Simulation summary

## SrLaFe₂O₆ (space group #123), AFM, alternating (001) planes
GGA-PBEsol results
calculated density: 6.519 g/cm3
average nearest-neighbor distance: 2.055 Å

## KLiSbNbO6 (space group R3)
GGA-PBE results
calculated density: 4.805 g/cm3
average nearest-neighbor distance: 2.064 Å
a-axis length: 5.530 Å
length of lattice vector c: 13.96 Å
⟨d_NN⟩ (K site, 3-fold coordination): 2.589 Å

## AsGaAlSb₃ (space group #44)
GGA-PBEsol results
calculated density: 5.161 g/cm3
average nearest-neighbor distance: 2.675 Å
a-axis length: 4.494 Å
b: 4.931 Å
length of lattice vector c: 15.59 Å
⟨d_NN⟩ (As site, 4-fold coordination): 2.664 Å

## CrTaC₂ (space group #123)
GGA-PBE results
calculated density: 10.33 g/cm3
average nearest-neighbor distance: 2.166 Å
a-axis length: 3.088 Å
length of lattice vector c: 4.332 Å
⟨d_NN⟩ (Cr site, 6-fold coordination): 2.178 Å

## InGaSe₂ (space group #160)
PBE+D3(BJ) results
calculated density: 5.298 g/cm3
average nearest-neighbor distance: 2.572 Å
a-axis length: 3.898 Å
length of lattice vector c: 24.48 Å
⟨d_NN⟩ (Se site, 3-fold coordination): 2.574 Å

## ZnY2SnS6 (space group P-6m2)
GGA-PBE results
calculated density: 3.798 g/cm3
average nearest-neighbor distance: 2.525 Å
a-axis length: 4.360 Å
length of lattice vector c: 14.72 Å
⟨d_NN⟩ (Zn site, 5-fold coordination): 2.490 Å

## Sn4SSe5Te2 (space group P3m1)
PBE+D3(BJ) results
calculated density: 6.080 g/cm3
average nearest-neighbor distance: 2.760 Å
a-axis length: 3.862 Å
length of lattice vector c: 24.46 Å
⟨d_NN⟩ (Sn site, 6-fold coordination): 2.779 Å

## SnGe₂SiS₅ (space group #8)
GGA-PBE results
calculated density: 3.724 g/cm3
average nearest-neighbor distance: 2.353 Å
a-axis length: 11.81 Å
b: 5.388 Å
length of lattice vector c: 8.603 Å
β angle of the conventional unit cell: 132.5 °

## KNaMnF₄ (space group #107)
GGA-PBEsol results
calculated density: 3.004 g/cm3
average nearest-neighbor distance: 2.149 Å
a-axis length: 4.131 Å
length of lattice vector c: 12.51 Å
⟨d_NN⟩ (Mn site, 6-fold coordination): 2.070 Å

## Be₂Ge (space group #225), +2.25% biaxial strain parallel to (110)
GGA-PBEsol results
calculated density: 3.835 g/cm3
average nearest-neighbor distance: 2.325 Å
shortest Be–X distance (X in the first shell): 2.325 Å
distance from Be to its farthest first-shell neighbor: 2.348 Å
strain component in the direction normal to (110): -1.027 %

## InBP₂ (space group #156)
PBE+D3(BJ) results
calculated density: 4.942 g/cm3
average nearest-neighbor distance: 2.288 Å
a-axis length: 3.277 Å
length of lattice vector c: 20.33 Å
mean distance between the In site and its first-shell neighbors: 2.717 Å

## HfSi₂C₃ (space group #156)
r²SCAN results
calculated density: 6.171 g/cm3
average nearest-neighbor distance: 1.928 Å
a-axis length: 3.229 Å
length of lattice vector c: 16.14 Å
⟨d_NN⟩ (Hf site, 4-fold coordination): 2.109 Å